DFT results

| crystal | space group | system | method | remark | result |
|---|---|---|---|---|---|
| ferroelectric LiNbO3 | R3c | W on Li's site | HSE06 | spin-orbit coupling matters here, and is left out; less sure for a partly filled d or f shell; a charge may not be stable; the host's gap is unsure | transition level above valence band (+4/+3) 3.78 eV; transition level below conduction band (+4/+3) 1.45 eV; transition level above valence band (+3/+2) 3.84 eV; transition level below conduction band (+3/+2) 1.39 eV; transition level above valence band (+2/+1) 4.08 eV; transition level below conduction band (+2/+1) 1.15 eV |
| Dy-substituted GaN in the rocksalt structure (Dy cation-site fraction 33.3%) | - | no applied stress, one SQS realization with cell contents Ga32Dy16N48 | r2SCAN+rVV10 | - | mean Bader charge of Ga 1.60 e; mean Bader charge of Dy 1.94 e; mean Bader charge of N -1.72 e |
| W-doped (10-11)[1-210] symmetric tilt grain boundary in hcp Ru | - | solute coverage of 1.52 nm⁻² | PBEsol | the same calculation in r2SCAN missed its lab check | segregation energy from its most stable site in bulk Ru (negative if bound) (most stable site) -0.24 eV |
| V_S near the interface of amorphous SiO2 deposited on monolayer MoS2 | - | 1.5 Å into monolayer MoS2 from interface 2, site bonded to 3 Mo | HISS | one site in one model; shallow levels aren't counted; a nearby site is lower; the defect moves or rebonds away from this site; a broken-symmetry spin state | stable charge with the Fermi level at the VBM of monolayer MoS2 1 e; stable charge with the Fermi level at the CBM of monolayer MoS2 -2 e |
| bixbyite In2O3 | Ia-3 | nitrogen-for-oxygen substitution neighboring a silicon-for-indium substitution (NO–SiIn), charge 0, on the In site with 6 O at 2.13 to 2.23 Å, atom: O with 1 Si at 1.72 Å and 3 In at 2.39 to 2.47 Å, 1.7 Å from the defect | r2SCAN ΔSCF | such values missed their lab check | core-level O 1s binding-energy shift (relative to the perfect crystal) 0.36 eV; initial-state part of the O 1s shift (relative to the perfect crystal) 0.12 eV; final-state (screening) part of the O 1s shift (relative to the perfect crystal) 0.24 eV |
| gas-phase reaction MoOCl4 + cyclo[OSiH2OSiH2OSiH2OSiH2] → MoO(OSiH2OSiH2OSiH2OSiH2Cl)Cl3 | - | second reactant: a molecular model of a siloxane ring of four Si; surface modeled: silica | r2SCAN-D4//ωB97X-D3(BJ) | not checked against measurements; the new group bends back onto the metal, which a surface may not allow | reaction enthalpy at 298 K -26.3 kJ/mol |
| surface step SiH4* + Cl* → SiH3* + HCl* on an Rh(111) slab carrying 4.0 preadsorbed Cl atoms per nm² | - | cell cross-section 1.01 nm^2 | optB88-vdW//rev-vdW-DF2 | not checked against measurements; an adsorbed state may be short-lived; it may split as it lands | reaction energy (each species adsorbed separately) -0.53 eV |
| amorphous In-Ga-O with In:Ga = 2:1 | - | O atom (neighbours Ga at 1.90 Å (which has 5 O), Ga at 1.91 Å (4 O), In at 2.25 Å (6 O), In at 2.43 Å (6 O); 3.97 Å from the defect) at an O vacancy (charge +2; the missing O was bonded to 1 In and 2 Ga; nearest metals Ga at 2.1 Å, In at 2.4 Å, Ga at 2.6 Å, In at 3.3 Å and In at 3.3 Å) | LAK on r2SCAN geometries | such values missed their lab check; a learned potential made the glass; the sign means little, as η is near 1 | quadrupole coupling C_Q of ¹⁷O 3.12 MHz; field-gradient asymmetry η 0.98 |
| dimerized Si(100) slab (2×1 reconstruction, one terminal H per dimer atom) | - | band of the Hf-N stretch of N bonded to two C and Hf (mixed with the rock of CH3 bonded to C; skeletal bend at N bonded to two C and Hf; 3 modes per cell) at the reacting site after the step Si-H* + Hf(NEtMe)4 → Si-Hf(NEtMe)3* + HNEtMe, supercell cross-section 1.2 nm² | r2SCAN+rVV10 | the product may have lower forms | harmonic wavenumber of the band's lowest mode 573 cm-1; harmonic wavenumber of the band's highest mode 583 cm-1 |
| amorphous In-Ga-Zn-O (In:Ga:Zn = 1:2:1) | - | In atom (bonded to 5 O at 2.09 to 2.30 Å), non-defective cell, melt-quench realization 1 | HSE06 on r2SCAN geometries | such values missed their lab check, which had only other elements; a learned potential made the glass | quadrupole coupling C_Q of ¹¹⁵In -229 MHz |
| tetragonal (P42/nmc) phase of ZrO2 doped with Ca on 3.12% of cation sites, with 1.56% of the O sites vacant for charge compensation | - | epitaxially strained to the (111) plane of the polar phase at -1% biaxial strain, in its own lowest-energy orientation, single Zr31CaO63 SQS | r2SCAN+rVV10 | - | mean Born effective charge of Ca 2.54 e; mean Born effective charge of Zr 5.42 e; mean Born effective charge of O -2.71 e |
| otherwise clean Si(001)-2×1 with one P atom replacing the atom at the nearest equivalent top site not bonded to the site | - | reaction SiH3* → SiH2* + H* (decomposition of an adsorbed fragment; the group's H moves to a surface Si atom that is three or more bonds from its site, and its Si atom bonds to a surface Si atom that is two bonds from its site) at the two atoms of one dimer (Si-SiH3 and Si-H), periodic surface cell, 2.36 nm² | r2SCAN+rVV10 | a bare dimer is flat rather than buckled in some state | length of the new H-Si bond in the product 1.49 Å; length of the new Si-Si bond in the product 2.41 Å |